| Crystal | Case | Method | Remark | 200 °C forward rate constant per site at unit coverages, log10(k/s⁻¹) | 300 °C forward rate constant per site at unit coverages, log10(k/s⁻¹) | 400 °C forward rate constant per site at unit coverages, log10(k/s⁻¹) | log₁₀(k_−1/s⁻¹), reverse step, per site with θ = 1 for each reacting adsorbate, T = 300 °C |
|---|---|---|---|---|---|---|---|
| HCOOH* + Cl* → HCOO* + HCl* over Ir(111) at an Cl precoverage of 7.8 per nm² | 1.03 nm² surface supercell | harmonic transition-state theory on RPBE//rev-vdW-DF2 | the search may have missed a lower arrangement of the layer | -7.9 | -4.8 | -2.7 | 0.3 |